Computed values

| formula | space group | theory | energy cost of exfoliation per unit area (ΔE_exf) [meV/Å²] |
|---|---|---|---|
| cobalt oxide Co2O3 | C2/c | r²SCAN+U+rVV10 | 21.2 |